crystal & symmetry & system & theory & result \\
\hline
PuSe2 & P4/nmm & +0.5% biaxial strain in the (001) plane & PBEsol & lattice parameter a 4.060 Å; c lattice constant 8.038 Å; crystal density 10.08 g/cm³; nearest-neighbor distance averaged over all atoms 2.911 Å; distance from selenium to the closest atom in its first coordination shell 2.871 Å; distance from selenium to the furthest atom in its first coordination sphere 3.008 Å \\
NaSe₄TaTl₂ & I4̄2m & - & GAM & E_f -0.58 eV/atom \\
Cu₂MnZn & P4/mmm & - & PBEsol & volume 12.1 Å³/atom \\
Pd₂PtSc & P4/mmm & - & r2SCAN & near-Fermi-level density of states (DOS, window half-width ≈ 0.2 eV) 0.677 states/eV per atom; ⟨v_F⟩ 3.980 10⁵ m/s; G_H 74.73 GPa; aggregate Young's modulus Y (VRH) 196.6 GPa; elastic stiffness coefficient c11 243.9 GPa; elastic stiffness coefficient c12 149.2 GPa \\